Computed values

Task: estimate the r2SCAN result for CuAu2ZnGa (P21/m).
Answer: colour CIELAB (L*) 87, colour CIELAB (a*) 1, colour CIELAB (b*) 3 and colour CIELAB (C*) 3

Task: estimate the r2SCAN result for La₂Pd₄PtGe₃ (P-4m2).
Answer: colour CIELAB (L*) 78, colour CIELAB (a*) -2, colour CIELAB (b*) 8 and colour CIELAB (C*) 8